{"formula": "Sr3Ga2O6", "sg": "#139", "xc": "r2SCAN+rVV10", "electron effective mass [mₑ]": 0.41}
{"formula": "tetragonal double perovskite Sr2GaSbO6", "xc": "HSE06 with spin-orbit coupling where it matters, over all directions", "electron effective mass [mₑ]": 0.29}